DFT results

| Formula | Symmetry | Method | Remark | Longitudinal sound velocity vl (polycrystalline) [km/s] | vt (polycrystal) [km/s] | ΘD (elastic) [K] |
|---|---|---|---|---|---|---|
| Sc₃Zn₄SnSi | P6̄, no. 174 | DFT-HSE06 | - | 5.593 | 3.398 | 426.9 |
| Cr₃Pt₃Au₂ | Cmmm, no. 65 | DFT-r2SCAN | not the ground state | 4.066 | 1.947 | 260.6 |
| In3Ga3AsP5 | Pm | DFT-r2SCAN | - | 4.985 | 2.656 | 304.2 |
| Al₃In₂As₂Sb₃ | Cm, no. 8 | PET-MAD-S 1.6+D3(BJ) (machine-learned potential) | - | 4.305 | 2.342 | 254.7 |